DFT results

According to r2SCAN+rVV10, HgPdCl6 in R-3c has a mean atomic volume of 23.1 Å^3/atom.

According to PBEsol, Zr₃Cd₂ in I4/mmm, #139 has a mean atomic volume of 21.0 Å^3/atom.